First-principles data

[r²SCAN] Mg3S2Se(010) surface (space group Immm), 7.9 Å slab: electron affinity χ = 2.61 eV
[LDA] CsCuO (space group I4/mmm): ΔHf = -1.07 eV per atom
[rVV10] Zr3TaTe8 (space group R-3m), 2D sheet, 2 layers thick: theoretical band gap = 0.00 eV
[SOGGA] Co2Pt2Cu(110) surface (space group Imm2), 8.5 Å slab (remark: doubtful: it includes the strain energy of another functional's geometry): surface energy = 2.04 J/m^2
[HSE06] Ag9Cu(110) surface (space group Pmmm), 6.9 Å slab: theoretical band gap = 0.00 eV
[r2SCAN+D3(BJ)] ordered WSe1.5Te0.5 (space group Pm), 2D sheet, 2 layers thick: average DOS within approximately ±0.2 eV of the Fermi level = 0.119 states/eV per atom
[r2SCAN+rVV10] Ni5Si3 (space group P6_3/mcm), vanadium substituting for nickel (8-fold site), 1 out of 20: ΔE_sub = 0.67 eV
[PBEsol] RuCu3S4 (space group I-42m), neutral Cu-on-Ru antisite, 32-atom cell, from the pure elements: defect formation energy = 0.24 eV
[HISS] ordered Ga0.8Al0.2Sb(100) surface (space group I-4), 14.5 Å slab: electron affinity χ = 4.03 eV
[optB86b-vdW] GaAl2N2As (space group P3m1), mercury substituting for aluminum (HgAl) (site 3 of 4), 1 out of 16 (remark: doubtful: it includes the strain energy of another functional's geometry): ΔE_sub = 3.42 eV
[r²SCAN] Hf4C2AsTe(11-20) surface (space group P-6m2), 5.1 Å slab: average nearest-neighbor distance = 2.357 angstrom, film thickness t from the outermost nuclear positions = 4.676 angstrom, min. internuclear distance = 2.165 angstrom
[r2SCAN+rVV10] Nb4SeS11 (space group Pm): power reflection coefficient at 589 nm = 42.16 %, refractive index n (λ = 589 nm) = 4.338, absorption index k at 589 nm = 1.226, refractive index n (λ = 193 nm) = 1.654, absorption index k at 193 nm = 2.326
[r2SCAN+SOC] TiIn2(100) surface (space group Cmmm), 4.2 Å slab: vacuum work function = 3.95 eV
[MACE-MPA-0 (machine-learned potential)] LiGaPb2O6(10-10) surface (space group P-31m), 4.7 Å slab: surface energy = 1.20 J/m^2
[r2SCAN+rVV10] Cd2GeAs4 (space group Pnma), manganese substituting for germanium (MnGe), 1 out of 4 (remark: doubtful): ΔE_sub = 0.60 eV
[PET-OMAD-S (machine-learned potential)] Y3Pt2Cd4 (space group C2/m): ΔHf = -0.67 eV per atom